Computed values

1. ScTiAu4Al2 (P4/mmm): r²SCAN lightness in the CIE L*a*b* color space 76, a* 0.00, color parameter b* -1, CIELAB chroma C* 1
2. Sc3Au2Zn4 (C2/m): r²SCAN lightness in the CIE L*a*b* color space 76, a* 4, color parameter b* 3, CIELAB chroma C* 5
3. KCuZrTe2S (Cmcm): r2SCAN+rVV10 lightness in the CIE L*a*b* color space 68, a* -3, color parameter b* 9, CIELAB chroma C* 10
4. YMg2Pd9 (P4/mmm): r²SCAN lightness in the CIE L*a*b* color space 78, a* -2, color parameter b* -5, CIELAB chroma C* 5
5. Ni₆AlGe (P4/mmm): r²SCAN lightness in the CIE L*a*b* color space 86, a* -3, color parameter b* 5, CIELAB chroma C* 6
6. Cu12AuGa3 (P4/mmm): r²SCAN lightness in the CIE L*a*b* color space 87, a* 1, color parameter b* 10, CIELAB chroma C* 10
7. CaPt₃In₂ (P6/mmm): r²SCAN lightness in the CIE L*a*b* color space 85, a* -5, color parameter b* 11, CIELAB chroma C* 12
8. YRhAl11 (C2/m): r²SCAN lightness in the CIE L*a*b* color space 88, a* 1, color parameter b* 1, CIELAB chroma C* 2
9. Mg₆CrS₈ (Fm3̄m): r²SCAN lightness in the CIE L*a*b* color space 43, a* 1, color parameter b* -10, CIELAB chroma C* 10
10. Ag₆AuBi (P6̄m2): r²SCAN lightness in the CIE L*a*b* color space 86, a* 6, color parameter b* 0.00, CIELAB chroma C* 6
11. Sr₂NiScPO₃ (P4/nmm): r²SCAN lightness in the CIE L*a*b* color space 50, a* -5, color parameter b* 8, CIELAB chroma C* 9
12. SrRuN₃ (P2/m): r²SCAN lightness in the CIE L*a*b* color space 72, a* 0.00, color parameter b* -3, CIELAB chroma C* 3
13. RuRh₂ (I4/mmm): r²SCAN lightness in the CIE L*a*b* color space 92, a* -1, color parameter b* 2, CIELAB chroma C* 3
14. TiRhZn₆ (P6̄m2): r²SCAN lightness in the CIE L*a*b* color space 75, a* 4, color parameter b* -3, CIELAB chroma C* 5
15. LaNi₂Ir (R3̄m): r²SCAN lightness in the CIE L*a*b* color space 80, a* 2, color parameter b* 3, CIELAB chroma C* 3
16. BaRhIn5 (P4/mmm): r²SCAN lightness in the CIE L*a*b* color space 85, a* 2, color parameter b* 8, CIELAB chroma C* 9
17. La₂RhPt₄Ga₃ (P4̄m2): r²SCAN lightness in the CIE L*a*b* color space 79, a* 0.00, color parameter b* 8, CIELAB chroma C* 8
18. Sr₂Pt (Fm3̄m): r²SCAN lightness in the CIE L*a*b* color space 87, a* -15, color parameter b* 23, CIELAB chroma C* 27
19. ZrRhCu (Imm2): r²SCAN lightness in the CIE L*a*b* color space 72, a* 2, color parameter b* -5, CIELAB chroma C* 5
20. MoPd3Cu2 (P4/mmm): r²SCAN lightness in the CIE L*a*b* color space 83, a* -1, color parameter b* 0.00, CIELAB chroma C* 1
21. TiMoN2 (P4/mmm): r²SCAN lightness in the CIE L*a*b* color space 89, a* -2, color parameter b* 8, CIELAB chroma C* 9
22. Zr₄CuC₂ (Cmcm): r²SCAN lightness in the CIE L*a*b* color space 69, a* 2, color parameter b* 2, CIELAB chroma C* 3
23. La₄AuTe₂Se (P2/m): r2SCAN+rVV10 lightness in the CIE L*a*b* color space 53, a* 15, color parameter b* 0.00, CIELAB chroma C* 15
24. LuNiB4 (Pbam): r²SCAN lightness in the CIE L*a*b* color space 69, a* 4, color parameter b* 1, CIELAB chroma C* 4
25. Ba6Ga2NF (Fm-3m): r2SCAN+rVV10 lightness in the CIE L*a*b* color space 68, a* 0.00, color parameter b* 4, CIELAB chroma C* 4
26. ZrTe₂ (P6₃mc): r2SCAN+rVV10 lightness in the CIE L*a*b* color space 63, a* 17, color parameter b* 11, CIELAB chroma C* 20
27. Ca₂Pd₅Ga₅ (Pmmm): r²SCAN lightness in the CIE L*a*b* color space 80, a* 5, color parameter b* 10, CIELAB chroma C* 11
28. La₂CuIn (P4/mmm): r²SCAN lightness in the CIE L*a*b* color space 82, a* -4, color parameter b* 4, CIELAB chroma C* 6
29. Ba2PtBiN (P4/mmm): r2SCAN+rVV10 lightness in the CIE L*a*b* color space 73, a* -2, color parameter b* 10, CIELAB chroma C* 11
30. Sr₅LaAg₆ (Immm): r²SCAN lightness in the CIE L*a*b* color space 69, a* 6, color parameter b* -6, CIELAB chroma C* 8
31. Sc₆Zn₂Ga (Immm): r²SCAN lightness in the CIE L*a*b* color space 78, a* 0.00, color parameter b* 5, CIELAB chroma C* 5
32. Sc₂RhSi₂ (C2/m): r²SCAN lightness in the CIE L*a*b* color space 74, a* 0.00, color parameter b* 1, CIELAB chroma C* 1